Computed values

harmonic transition-state theory on r2SCAN+rVV10//rev-vdW-DF2 gives the dissociation of adsorbed HCOOH into adsorbed HCOO and H on N(CH₃)₂-precovered Mo(110) (2.7 N(CH₃)₂ per nm²) (1.12 nm² of surface per periodic cell) (remark: the same calculation in rev-vdW-DF2 missed its lab check on clean surfaces' barriers) a log10 of the forward rate constant in s⁻¹ at 200 °C of 11.0, a log10 of the forward rate constant in s⁻¹ at 300 °C of 11.4, a log10 of the forward rate constant in s⁻¹ at 400 °C of 11.6 and a common logarithm of the rate constant of the back reaction in s⁻¹ per site, at 300 °C and unit coverages of -2.9.
harmonic transition-state theory on r2SCAN+rVV10//rev-vdW-DF2 predicts that the reaction Sc(Me-amd)Cp2* → Sc(cyclo[CCHCHCHCH])(Me-amd)(Cp)* + H* on Sc/Si-terminated ScSi(010) (axes c < a < b) (Me-amd: N,N'-dimethylacetamidinate) (remark: the same calculation in rev-vdW-DF2 missed its lab check on barriers; an adsorbate's ring lies on the surface, and has nearly left its metal) has a log10 of the forward rate constant in s⁻¹ at 200 °C of 4.4, a log10 of the forward rate constant in s⁻¹ at 300 °C of 6.0, a log10 of the forward rate constant in s⁻¹ at 400 °C of 7.1 and a common logarithm of the rate constant of the back reaction in s⁻¹ per site, at 300 °C and unit coverages of 1.9.
harmonic transition-state theory on RPBE//rev-vdW-DF2 predicts that the decomposition of surface-bound CHCHCHCHC to surface-bound CHCHCH and CHC on silicon-terminated Mo₅Si₃(110) has a log10 of the forward rate constant in s⁻¹ at 200 °C of 0.9, a log10 of the forward rate constant in s⁻¹ at 300 °C of 3.2, a log10 of the forward rate constant in s⁻¹ at 400 °C of 4.8 and a common logarithm of the rate constant of the back reaction in s⁻¹ per site, at 300 °C and unit coverages of 5.9.
harmonic transition-state theory on RPBE//rev-vdW-DF2 gives the reaction cyclo[CCCCHCH]* → CCHCHCC* on Si/Ti-terminated Ti5Si3(0001) (remark: the program warned about an electronic state) a log10 of the forward rate constant in s⁻¹ at 200 °C of -0.5, a log10 of the forward rate constant in s⁻¹ at 300 °C of 1.9, a log10 of the forward rate constant in s⁻¹ at 400 °C of 3.7 and a log10 of the reverse rate constant in s⁻¹ at 300 °C of 8.9.
harmonic transition-state theory on r2SCAN+rVV10//rev-vdW-DF2 predicts that the reaction CH* → C* + H* on Si-terminated tetragonal WSi2(112) precovered with 12.1 O per nm² (1.24 nm² of surface per periodic cell) (remark: the same calculation in rev-vdW-DF2 missed its lab check on clean surfaces' barriers; the surface itself rearranges; the layer rearranges into a higher form than its reference, and a lower one may exist; may include a further rebuilding of the surface) has a log10 of the forward rate constant in s⁻¹ at 200 °C of 5.2, a log10 of the forward rate constant in s⁻¹ at 300 °C of 6.6, a log10 of the forward rate constant in s⁻¹ at 400 °C of 7.6 and a common logarithm of the rate constant of the back reaction in s⁻¹ per site, at 300 °C and unit coverages of 9.5.
harmonic transition-state theory on rev-vdW-DF2 predicts that acetylacetonate loss Ir(acac)(CO)₂* → Ir(CO)₂* + acac* over Ir(211) carrying a preadsorbed H layer of 5.5 per nm² (1.82 nm² cell, acac: acetylacetonate) (remark: this method missed its lab check on clean surfaces' barriers; an adsorbed state may be short-lived; may be too fast, as any rise to the separated fragments isn't counted) has a log10 of the forward rate constant in s⁻¹ at 200 °C of 10.8, a log10 of the forward rate constant in s⁻¹ at 300 °C of 11.3 and a log10 of the forward rate constant in s⁻¹ at 400 °C of 11.6.
harmonic transition-state theory on r2SCAN+rVV10//rev-vdW-DF2 predicts that the reaction Ru(Me-amd)2(CO)2* → Ru(Me-amd)2(CO)* + CO* on Ru(0001) precovered with 1.3 Me-amd per nm² (1.59 nm² cell, Me-amd: N,N'-dimethylacetamidinate) (remark: the same calculation in rev-vdW-DF2 missed its lab check on clean surfaces' barriers; the search may have missed a lower arrangement of the layer; may be too fast, as any rise to the separated fragments isn't counted) has a log10 of the forward rate constant in s⁻¹ at 200 °C of 11.0, a log10 of the forward rate constant in s⁻¹ at 300 °C of 11.4, a log10 of the forward rate constant in s⁻¹ at 400 °C of 11.7 and a log₁₀ of the reaction probability per gas-surface collision at 300 °C, without blocking by the layer of 0.0.
harmonic transition-state theory on rev-vdW-DF2 gives Cu(hfac)(cod)* → Cu(cyclo[CH₂CH₂CHCHCH₂CHCHCH])(hfac)* + H* on Al-terminated θ-CuAl₂(001) at 1.6 CH₃CH(CH₂)CH₃ per nm² precoverage (1.83 nm² cell, cod: 1,5-cyclooctadiene, hfac: hexafluoroacetylacetonate) (remark: this method missed its lab check on clean surfaces' barriers; the surface itself rearranges; an adsorbed state may be short-lived; it may split as it lands; the layer has a lower arrangement that the search missed; may be too fast, as any rise to the separated fragments isn't counted) a log10 of the forward rate constant in s⁻¹ at 200 °C of -0.4, a log10 of the forward rate constant in s⁻¹ at 300 °C of 2.0 and a log10 of the forward rate constant in s⁻¹ at 400 °C of 3.7.
harmonic transition-state theory on optB88-vdW//rev-vdW-DF2 gives the reaction Al(N(CH3)2)3* → Al(N(CH3)2)2* + N(CH3)2* on Al/Sc-terminated Al3Sc(111) precovered with 10.3 Sc per nm² (2.03 nm² cell) (remark: the same calculation in rev-vdW-DF2 missed its lab check on clean surfaces' barriers; the surface itself rearranges; may be too fast, as any rise to the separated fragments isn't counted) a log10 of the forward rate constant in s⁻¹ at 200 °C of 10.5, a log10 of the forward rate constant in s⁻¹ at 300 °C of 10.9, a log10 of the forward rate constant in s⁻¹ at 400 °C of 11.2 and a log10 of the probability of reaction per surface impingement from the gas at 300 °C of 0.0.
harmonic transition-state theory on RPBE//rev-vdW-DF2 predicts that the reaction Rh(C2H4)2(acac)* → Rh(C2H4)(acac)* + C2H4* on Rh(211) precovered with 4.5 Si per nm² (1.78 nm² cell, acac: acetylacetonate) (remark: may be too fast, as any rise to the separated fragments isn't counted) has a log10 of the forward rate constant in s⁻¹ at 200 °C of 4.1, a log10 of the forward rate constant in s⁻¹ at 300 °C of 5.6, a log10 of the forward rate constant in s⁻¹ at 400 °C of 6.8 and a log10 of the probability of reaction per surface impingement from the gas at 300 °C of -16.3.
harmonic transition-state theory on r2SCAN+rVV10//rev-vdW-DF2 gives CH₂CCC* → CH₂C* + C2* on Co/Si-terminated CoSi₂(110) (remark: the same calculation in rev-vdW-DF2 missed its lab check on barriers; the barrier may be too low, as DFT didn't follow the whole path) a log10 of the forward rate constant in s⁻¹ at 200 °C of -4.2, a log10 of the forward rate constant in s⁻¹ at 300 °C of -1.1, a log10 of the forward rate constant in s⁻¹ at 400 °C of 1.1 and a common logarithm of the rate constant of the back reaction in s⁻¹ per site, at 300 °C and unit coverages of 5.7.
harmonic transition-state theory on rev-vdW-DF2 predicts that bond scission in Co(CO)₃(NO)* to give Co(CO)₂(NO)* and CO* on the CoSi(100) slab terminated by Co and Si and precovered with silicon at 13.7 atoms/nm² (1.17 nm² of surface per periodic cell) (remark: this method missed its lab check on clean surfaces' barriers; an adsorbed state may be short-lived; may be too fast, as any rise to the separated fragments isn't counted) has a log10 of the forward rate constant in s⁻¹ at 200 °C of 7.8, a log10 of the forward rate constant in s⁻¹ at 300 °C of 8.9 and a log10 of the forward rate constant in s⁻¹ at 400 °C of 9.6.
harmonic transition-state theory on r2SCAN+rVV10//rev-vdW-DF2 gives Si₃H₈* → SiH₃SiH₂SiH₂* + H* over RuSi(110) in the CsCl structure type, Ru/Si-terminated, carrying 3.1 PF₃/nm² (0.97 nm² of surface per periodic cell) (remark: the same calculation in rev-vdW-DF2 missed its lab check on clean surfaces' barriers; an adsorbate has partly split; it may split as it lands) a log10 of the forward rate constant in s⁻¹ at 200 °C of 13.0, a log10 of the forward rate constant in s⁻¹ at 300 °C of 13.1 and a log10 of the forward rate constant in s⁻¹ at 400 °C of 13.0.
harmonic transition-state theory on RPBE//rev-vdW-DF2 gives the reaction CH2OH* → CH2* + OH* on Mo/Si-terminated tetragonal MoSi2(110) a log10 of the forward rate constant in s⁻¹ at 200 °C of 8.9, a log10 of the forward rate constant in s⁻¹ at 300 °C of 9.7, a log10 of the forward rate constant in s⁻¹ at 400 °C of 10.2 and a common logarithm of the rate constant of the back reaction in s⁻¹ per site, at 300 °C and unit coverages of -0.7.
harmonic transition-state theory on rev-vdW-DF2 predicts that CH₃N(CH₂)CH₃* → CH₃N(CH)CH₃* + H* on the Al-terminated D0₂₃ ZrAl₃(110) surface (remark: this method missed its lab check on barriers) has a log10 of the forward rate constant in s⁻¹ at 200 °C of 0.4, a log10 of the forward rate constant in s⁻¹ at 300 °C of 2.6, a log10 of the forward rate constant in s⁻¹ at 400 °C of 4.1 and a common logarithm of the rate constant of the back reaction in s⁻¹ per site, at 300 °C and unit coverages of 8.3.
harmonic transition-state theory on r2SCAN+rVV10//rev-vdW-DF2 gives the splitting of surface-bound SiH₄ into adsorbed SiH₃ and one hydrogen adatom on the silicon-terminated (110) face of Mo₃Si precovered with 17.7 fluorine atoms per square nanometer (1.35 nm² of surface per periodic cell) (remark: the same calculation in rev-vdW-DF2 missed its lab check on clean surfaces' barriers; the surface itself rearranges; it may split as it lands; the barrier may be too high, as the path starts above the reactants' lowest state; the layer rearranges into a higher form than its reference, and a lower one may exist) a log10 of the forward rate constant in s⁻¹ at 200 °C of -15.1, a log10 of the forward rate constant in s⁻¹ at 300 °C of -10.7 and a log10 of the forward rate constant in s⁻¹ at 400 °C of -7.7.
harmonic transition-state theory on rev-vdW-DF2 gives the reaction Hf(CH3O)(CH3)* → Hf(CH3O)* + CH3* on Hf/N-terminated HfN(100) (remark: this method missed its lab check on barriers) a log10 of the forward rate constant in s⁻¹ at 200 °C of -2.9, a log10 of the forward rate constant in s⁻¹ at 300 °C of -0.1, a log10 of the forward rate constant in s⁻¹ at 400 °C of 1.8 and a common logarithm of the rate constant of the back reaction in s⁻¹ per site, at 300 °C and unit coverages of 8.1.
harmonic transition-state theory on r2SCAN+rVV10//rev-vdW-DF2 predicts that the reaction NiCp(NO)* → Ni(NO)* + (Cp)* on Ni-terminated δ-Ni2Si(100) (axes b < a < c) precovered with 22.9 Ni per nm² (1.05 nm² cell) (remark: the same calculation in rev-vdW-DF2 missed its lab check on clean surfaces' barriers; may include the slab's own magnetism; the saddle has no imaginary mode on a rigid slab; may be too fast, as any rise to the separated fragments isn't counted) has a log10 of the forward rate constant in s⁻¹ at 200 °C of 10.2, a log10 of the forward rate constant in s⁻¹ at 300 °C of 10.7 and a log10 of the forward rate constant in s⁻¹ at 400 °C of 11.0.
harmonic transition-state theory on r2SCAN+rVV10//rev-vdW-DF2 predicts that the reaction Ni(tmeda)Cl2* + Al* → Ni(tmeda)Cl* + AlCl* on Al-terminated Ni2Al3(10-11) (tmeda: tetramethylethylenediamine) (remark: the same calculation in rev-vdW-DF2 missed its lab check on barriers; the barrier may be too low, as DFT didn't follow the whole path) has a log₁₀(k_1/s⁻¹), forward step, per site with θ = 1 for each adsorbed reactant, T = 200 °C of 5.0, a log₁₀(k_1/s⁻¹), forward step, per site with θ = 1 for each adsorbed reactant, T = 300 °C of 6.4, a log₁₀(k_1/s⁻¹), forward step, per site with θ = 1 for each adsorbed reactant, T = 400 °C of 7.4 and a common logarithm of the rate constant of the back reaction in s⁻¹ per site, at 300 °C and unit coverages of 3.4.
harmonic transition-state theory on optB88-vdW//rev-vdW-DF2 predicts that *Al(C₂H₅)₃ decomposition to *Al(C₂H₅)₂ + *C₂H₅ over the Al-terminated (100) facet of RuAl already covered by 11.2 F adatoms per nm² (1.07 nm² of surface per periodic cell) (remark: the same calculation in rev-vdW-DF2 missed its lab check on clean surfaces' barriers; the layer rearranges into a higher form than its reference, and a lower one may exist; it may split as it lands; may be too fast, as any rise to the separated fragments isn't counted) has a log10 of the forward rate constant in s⁻¹ at 200 °C of 12.3, a log10 of the forward rate constant in s⁻¹ at 300 °C of 12.4 and a log10 of the forward rate constant in s⁻¹ at 400 °C of 12.5.
harmonic transition-state theory on optB88-vdW//rev-vdW-DF2 gives SiH₄(ads) → SiH₃(ads) + H(ads) on TaSi₂(101̄2) (Si termination, Si precoverage 11.8 nm⁻²) (1.53 nm² of surface per periodic cell) (remark: the same calculation in rev-vdW-DF2 missed its lab check on clean surfaces' barriers) a log10 of the forward rate constant in s⁻¹ at 200 °C of 5.8, a log10 of the forward rate constant in s⁻¹ at 300 °C of 6.9, a log10 of the forward rate constant in s⁻¹ at 400 °C of 7.6, a common logarithm of the rate constant of the back reaction in s⁻¹ per site, at 300 °C and unit coverages of -1.8 and a log10 of the probability of reaction per surface impingement from the gas at 300 °C of -4.2.
harmonic transition-state theory on r2SCAN+rVV10//rev-vdW-DF2 gives the reaction Hf(CH3O)(MeCp)2(CH3)* + H* → Hf(MeCp)2(CH3)* + CH3OH* on Si-terminated HfSi(210) (axes b < c < a) (remark: the same calculation in rev-vdW-DF2 missed its lab check on barriers) a log₁₀(k_1/s⁻¹), forward step, per site with θ = 1 for each adsorbed reactant, T = 200 °C of -5.2, a log₁₀(k_1/s⁻¹), forward step, per site with θ = 1 for each adsorbed reactant, T = 300 °C of -2.0, a log₁₀(k_1/s⁻¹), forward step, per site with θ = 1 for each adsorbed reactant, T = 400 °C of 0.3 and a common logarithm of the rate constant of the back reaction in s⁻¹ per site, at 300 °C and unit coverages of 0.9.
harmonic transition-state theory on r2SCAN+rVV10//rev-vdW-DF2 gives the reaction Al(EtCp)(CH3)* → Al(EtCp)* + CH3* on Al-terminated NiAl(100) (remark: the same calculation in rev-vdW-DF2 missed its lab check on barriers; an adsorbate's ring lies on the surface, and has nearly left its metal) a log10 of the forward rate constant in s⁻¹ at 200 °C of 7.4, a log10 of the forward rate constant in s⁻¹ at 300 °C of 8.3, a log10 of the forward rate constant in s⁻¹ at 400 °C of 8.9 and a common logarithm of the rate constant of the back reaction in s⁻¹ per site, at 300 °C and unit coverages of 4.6.
harmonic transition-state theory on rev-vdW-DF2 predicts that Si₂H₆* → 2 SiH₃* on Cl-precovered, Si-terminated NiSi₂(111) (9.5 Cl nm⁻²) (1.15 nm² of surface per periodic cell) (remark: this method missed its lab check on clean surfaces' barriers; the surface itself rearranges; the layer rearranges into a higher form than its reference, and a lower one may exist; no saddle, and the path may rise further) has a log10 of the forward rate constant in s⁻¹ at 200 °C of -23.8, a log10 of the forward rate constant in s⁻¹ at 300 °C of -17.4, a log10 of the forward rate constant in s⁻¹ at 400 °C of -12.8, a common logarithm of the rate constant of the back reaction in s⁻¹ per site, at 300 °C and unit coverages of -6.0 and a log₁₀ of the reaction probability per gas-surface collision at 300 °C, without blocking by the layer of -30.1.
harmonic transition-state theory on RPBE//rev-vdW-DF2 gives the formation of AlCl₂* and Cl* from AlCl₃* on the Al/Rh-terminated RhAl(110) slab with CH₂CHCH₂ preadsorbed at a surface density of 3.0 nm⁻² (1.01 nm² of surface per periodic cell) (remark: may be too fast, as any rise to the separated fragments isn't counted) a log10 of the forward rate constant in s⁻¹ at 200 °C of 3.2, a log10 of the forward rate constant in s⁻¹ at 300 °C of 4.9, a log10 of the forward rate constant in s⁻¹ at 400 °C of 6.0 and a log₁₀ of the reaction probability per gas-surface collision at 300 °C, without blocking by the layer of -5.2.
harmonic transition-state theory on rev-vdW-DF2 gives the reaction [CH3][N]1[SiH]2[N]([CH3])[C]12[CH3]* → cyclo[C(CH3)(NCH3)N(CH3)SiH]* on Ni(111) (remark: this method missed its lab check on barriers; it probably has a faster way to split; only an estimate, as no saddle converged) a log10 of the forward rate constant in s⁻¹ at 200 °C of 0.5, a log10 of the forward rate constant in s⁻¹ at 300 °C of 2.3, a log10 of the forward rate constant in s⁻¹ at 400 °C of 3.6, a log10 of the reverse rate constant in s⁻¹ at 300 °C of 13.1 and a log10 of the probability of reaction per surface impingement from the gas at 300 °C of 0.0.
harmonic transition-state theory on RPBE//rev-vdW-DF2 gives the NbCl₅* + H* → NbCl₄* + HCl* step on Si-terminated NbSi₂(101̄2) bearing a H precoverage of 9.8 atoms per nm² (1.53 nm² of surface per periodic cell) (remark: the surface itself rearranges; the layer rearranges into a higher form than its reference, and a lower one may exist; may be too fast, as any rise to the separated fragments isn't counted) a log₁₀(k_1/s⁻¹), forward step, per site with θ = 1 for each adsorbed reactant, T = 200 °C of -2.2, a log₁₀(k_1/s⁻¹), forward step, per site with θ = 1 for each adsorbed reactant, T = 300 °C of 0.6 and a log₁₀(k_1/s⁻¹), forward step, per site with θ = 1 for each adsorbed reactant, T = 400 °C of 2.6.
harmonic transition-state theory on rev-vdW-DF2 gives the reaction CH3CH(CH3)NC(CH2)NC(CH3)CH3* → CH3CH(CH3)NC(CH2)NC(CH2)CH3* + H* on Al/Cu-terminated η2-CuAl(001) (axes b < c < a) (remark: this method missed its lab check on barriers; the barrier may be far too high, as the path may not begin at the reactant's lowest pose) a log10 of the forward rate constant in s⁻¹ at 200 °C of 5.9, a log10 of the forward rate constant in s⁻¹ at 300 °C of 7.2, a log10 of the forward rate constant in s⁻¹ at 400 °C of 8.1 and a common logarithm of the rate constant of the back reaction in s⁻¹ per site, at 300 °C and unit coverages of 3.2.
harmonic transition-state theory on r2SCAN+rVV10//rev-vdW-DF2 gives the elementary step H₂O* + F* → HF* + OH* on Pt(111) (remark: the same calculation in rev-vdW-DF2 missed its lab check on barriers; a lower minimum lies just before the saddle; the saddle is mainly another motion than the bond's breaking) a log₁₀(k_1/s⁻¹), forward step, per site with θ = 1 for each adsorbed reactant, T = 200 °C of 12.3, a log₁₀(k_1/s⁻¹), forward step, per site with θ = 1 for each adsorbed reactant, T = 300 °C of 12.2 and a log₁₀(k_1/s⁻¹), forward step, per site with θ = 1 for each adsorbed reactant, T = 400 °C of 12.0.
harmonic transition-state theory on RPBE//rev-vdW-DF2 predicts that conversion of the ring species cyclo[C(CH₃)(NCH₃)N(CH₃)SiH]* to cyclo[C(CH₃)(NCH₃)N(CH₃)Si]* with release of H* onto Co(0001) (remark: no saddle was found on the path) has a log10 of the forward rate constant in s⁻¹ at 200 °C of 13.0, a log10 of the forward rate constant in s⁻¹ at 300 °C of 13.1, a log10 of the forward rate constant in s⁻¹ at 400 °C of 13.1 and a common logarithm of the rate constant of the back reaction in s⁻¹ per site, at 300 °C and unit coverages of 9.9.